Calculated properties

Q: What does r2SCAN give for Y₂Pt₅Bi in P3̄m1?
A: The net magnetic moment is 0.0 μB per atom.

Task: estimate the r2SCAN result for Li₅Hf₃Ti₄Te₁₄ in P3̄m1 (remark: the magnetic order is undecided).
Answer: net magnetic moment 0.2 μB per atom

Task: estimate the r2SCAN+U result for iron(II,III) oxide in C2/m.
Answer: net magnetic moment 0.7 μB per atom
Experiment gives Fe3O4 (magnetite) a saturation moment per atom of 0.586 μB (saturation moment per formula unit, 0 K).

Q: What does PBEsol give for WMoFe₂ in R3m (remark: the magnetic order is undecided)?
A: The net magnetic moment is 0.0 μB per atom.

Q: What does r2SCAN give for TmFePt₄ in F4̄3m (remark: 4f moments left out)?
A: The net magnetic moment is 0.0 μB per atom.

Task: estimate the r2SCAN+rVV10 result for BaMgSb₂ in P6̄m2.
Answer: net magnetic moment 0.0 μB per atom

Task: estimate the r2SCAN result for ZrWB₄ in Cmmm.
Answer: net magnetic moment 0.0 μB per atom

Q: What does r2SCAN+U give for MnCrBO₄ in Pnma?
A: The net magnetic moment is 0.0 μB per atom.

Task: estimate the r2SCAN result for Mn₂Nb₂₀O₁₇ in I4/mmm (remark: the magnetic order is undecided).
Answer: net magnetic moment 0.0 μB per atom

Task: estimate the r2SCAN+rVV10 result for TeSeO4 in Cc.
Answer: net magnetic moment 0.0 μB per atom

Task: estimate the r2SCAN+U result for Ca₂NiMoO₆ in R3 (remark: the magnetic order is undecided).
Answer: net magnetic moment 0.2 μB per atom

Task: estimate the r2SCAN result for YScVN₃ in P3m1.
Answer: net magnetic moment 0.0 μB per atom

Q: What does r2SCAN give for Ti4CdB6 in P-6m2?
A: The net magnetic moment is 0.0 μB per atom.

Task: estimate the r2SCAN+U result for Cu₂₀Fe₂O₁₃ in R3̄m.
Answer: net magnetic moment 0.0 μB per atom

Q: What does r2SCAN give for AlB2-type NbB2 in P6/mmm?
A: The net magnetic moment is 0.0 μB per atom.

Task: estimate the r2SCAN+rVV10 result for CoPtGa₂Te₆ in P2/m.
Answer: net magnetic moment 0.0 μB per atom

Task: estimate the r2SCAN+rVV10 result for Mg₅Se₃S₂ in Immm.
Answer: net magnetic moment 0.0 μB per atom

Q: What does r2SCAN give for NaLiCuOF₂ in P2₁/c (remark: the magnetic order is undecided)?
A: The net magnetic moment is 0.1 μB per atom.

Q: What does r2SCAN give for SrScO₂ in Pmn2₁ (remark: the magnetic order is undecided)?
A: The net magnetic moment is 0.0 μB per atom.

Q: What does r2SCAN give for CsAgI₂ in C2/c?
A: The net magnetic moment is 0.0 μB per atom.

Q: What does r2SCAN+rVV10 give for AgZn₂FeTe₄ in I4̄2m?
A: The net magnetic moment is 0.0 μB per atom.

Task: estimate the r2SCAN result for BaMnSc₂S₅ in P6₃/mmc.
Answer: net magnetic moment 0.0 μB per atom

Q: What does r2SCAN give for Sr3O2 in Cmcm?
A: The net magnetic moment is 0.0 μB per atom.

Task: estimate the r2SCAN+rVV10 result for bismuth monochloride in P3̄m1.
Answer: net magnetic moment 0.0 μB per atom

Q: What does r2SCAN+rVV10 give for Nb₄P₃N in R3̄m?
A: The net magnetic moment is 0.0 μB per atom.

Q: What does r2SCAN give for Sr6TiRu3VO18 in R3?
A: The net magnetic moment is 0.0 μB per atom.

Q: What does r2SCAN give for rhombohedral barium cerate in R3̄c?
A: The net magnetic moment is 0.0 μB per atom.

Q: What does r2SCAN give for Th₄Pt₃AuCdBi in Pm?
A: The net magnetic moment is 0.0 μB per atom.

Q: What does r2SCAN give for Pd13Se2 in P-1?
A: The net magnetic moment is 0.0 μB per atom.

Q: What does r2SCAN give for AuScGeO5 in Pmma?
A: The net magnetic moment is 0.0 μB per atom.

Task: estimate the r2SCAN result for MoCr3C2 in P-3m1.
Answer: net magnetic moment 0.0 μB per atom

Q: What does r2SCAN give for K2Pr2Sb2O in I4/mmm (remark: 4f moments left out)?
A: The net magnetic moment is 0.0 μB per atom.